With harmonic transition-state theory on optB88-vdW//rev-vdW-DF2, we obtain for the reaction Rh(C2H4)2(acac)* → Rh(C2H4)2* + acac* on Rh(111) precovered with 11.4 Al per nm² (1.57 nm² cell, acac: acetylacetonate) (remark: the same calculation in rev-vdW-DF2 missed its lab check on clean surfaces' barriers; the surface itself rearranges; it may split as it lands; the layer has a lower arrangement that the search missed; the search may have missed a lower arrangement of the layer; may be too fast, as any rise to the separated fragments isn't counted) a log10(k_1/s⁻¹), forward step, T = 200 °C of 9.4, a log10(k_1/s⁻¹), forward step, T = 300 °C of 10.2 and a log10(k_1/s⁻¹), forward step, T = 400 °C of 10.7.
Calculations on the reaction CCHC(O)O* → CHC* + CO2* on Pt(111) with harmonic transition-state theory on optB88-vdW//rev-vdW-DF2 (remark: the same calculation in rev-vdW-DF2 missed its lab check on barriers) yield a log10(k_1/s⁻¹), forward step, T = 200 °C of 4.6, a log10(k_1/s⁻¹), forward step, T = 300 °C of 6.3, a log10(k_1/s⁻¹), forward step, T = 400 °C of 7.6 and a lg(k_rev/s⁻¹) at 300 °C, site-normalised, unit coverages of 4.4.
Calculations on *CH₂C(O)CHC → *CH₂CCHC + *O on Ni₂Al₃(10-11) (Al-terminated) with harmonic transition-state theory on RPBE//rev-vdW-DF2 yield a log10(k_1/s⁻¹), forward step, T = 200 °C of -0.2, a log10(k_1/s⁻¹), forward step, T = 300 °C of 2.3, a log10(k_1/s⁻¹), forward step, T = 400 °C of 4.0 and a lg(k_rev/s⁻¹) at 300 °C, site-normalised, unit coverages of -4.1.
With harmonic transition-state theory on r²SCAN+rVV10//rev-vdW-DF2, we obtain for the reaction CH3CH2OH* → CH2CH2OH* + H* on Ru(0001) precovered with 2.5 acac per nm² (1.59 nm² cell, acac: acetylacetonate) (remark: the same calculation in rev-vdW-DF2 missed its lab check on clean surfaces' barriers) a log10(k_1/s⁻¹), forward step, T = 200 °C of 6.0, a log10(k_1/s⁻¹), forward step, T = 300 °C of 7.1, a log10(k_1/s⁻¹), forward step, T = 400 °C of 7.9 and a lg(k_rev/s⁻¹) at 300 °C, site-normalised, unit coverages of 9.9.
Calculations on the reaction Ta(HN(CH3)2)(NH)* → Ta(NH)* + HN(CH3)2* on N-terminated ε-TaN(10-11) with harmonic transition-state theory on RPBE//rev-vdW-DF2 yield a log10(k_1/s⁻¹), forward step, T = 200 °C of 4.5, a log10(k_1/s⁻¹), forward step, T = 300 °C of 6.1, a log10(k_1/s⁻¹), forward step, T = 400 °C of 7.1 and a lg(k_rev/s⁻¹) at 300 °C, site-normalised, unit coverages of 4.6.
With harmonic transition-state theory on optB88-vdW//rev-vdW-DF2, we obtain for the reaction Si2H6* → SiH3SiH2* + H* on Si-terminated tetragonal MoSi2(112) precovered with 9.7 CO per nm² (1.24 nm² cell) (remark: the same calculation in rev-vdW-DF2 missed its lab check on clean surfaces' barriers; the surface itself rearranges; the layer has a lower arrangement that the search missed; the layer rearranges into a higher form than its reference, and a lower one may exist; may include a further rebuilding of the surface; a lower path may have been missed) a log10(k_1/s⁻¹), forward step, T = 200 °C of -14.5, a log10(k_1/s⁻¹), forward step, T = 300 °C of -9.9 and a log10(k_1/s⁻¹), forward step, T = 400 °C of -6.7.
Calculations on the reaction WCp2* + O* → W(Cp)* + cyclo[CH(O)CHCHCHCH]* on W(110) with harmonic transition-state theory on optB88-vdW//rev-vdW-DF2 (remark: the same calculation in rev-vdW-DF2 missed its lab check on barriers; an adsorbate's ring lies on the surface, and has nearly left its metal; the saddle is only one stage's, and another may be higher; DFT didn't follow the whole path) yield a base-10 logarithm of the per-site forward rate constant in s⁻¹ at 200 °C and unit coverages of -11.4, a base-10 logarithm of the per-site forward rate constant in s⁻¹ at 300 °C and unit coverages of -7.2 and a base-10 logarithm of the per-site forward rate constant in s⁻¹ at 400 °C and unit coverages of -4.3.
Calculations on Al(CH₃CH(CH₂)CH₃)(CH₂CHCH₂)* → Al(CH₂CHCH₂)* + CH₃CH(CH₂)CH₃* on the Al-terminated NiAl(100) surface with harmonic transition-state theory on optB88-vdW//rev-vdW-DF2 (remark: the same calculation in rev-vdW-DF2 missed its lab check on barriers) yield a log10(k_1/s⁻¹), forward step, T = 200 °C of 1.7, a log10(k_1/s⁻¹), forward step, T = 300 °C of 3.5, a log10(k_1/s⁻¹), forward step, T = 400 °C of 4.8 and a lg(k_rev/s⁻¹) at 300 °C, site-normalised, unit coverages of 1.7.